Simulation summary

Pt substituting for one Cu atom at a depth of 1.2 Å in Cu(110) by rev-vdW-DF2 -> z(Pt) − z(top atoms of clean surface) -1.08 Å, Pt displacement from the ideal lattice site 0.08 Å, distance from the platinum atom to its nearest copper neighbor 2.55 Å, net Bader charge of Pt -0.62 e, largest shift in a host atom's position 0.10 Å
Pt in place of one Ir atom 0.7 Å below the stepped Ir(211) surface by rev-vdW-DF2 -> z(Pt) − z(top atoms of clean surface) -0.60 Å, Pt displacement from the ideal lattice site 0.12 Å, distance from the platinum atom to its nearest iridium neighbor 2.67 Å, net Bader charge of Pt -0.15 e, largest shift in a host atom's position 0.04 Å
Al-terminated RuAl(100) with one Al atom in the surface plane replaced by Pt by rev-vdW-DF2 -> z(Pt) − z(top atoms of clean surface) 0.35 Å, Pt displacement from the ideal lattice site 0.35 Å, distance from the platinum atom to its nearest ruthenium neighbor 2.69 Å, distance from the platinum atom to its nearest aluminum neighbor 2.86 Å, net Bader charge of Pt -0.93 e, largest shift in a host atom's position 0.16 Å
Pt substituting for one Si atom at a depth of 0.3 Å in Ni/Si-terminated NiSi(111), b < a < c setting by rev-vdW-DF2 -> z(Pt) − z(top atoms of clean surface) -0.08 Å, Pt displacement from the ideal lattice site 0.80 Å, distance from the platinum atom to its nearest silicon neighbor 2.45 Å, distance from the platinum atom to its nearest nickel neighbor 2.50 Å, net Bader charge of Pt -0.68 e, largest shift in a host atom's position 0.33 Å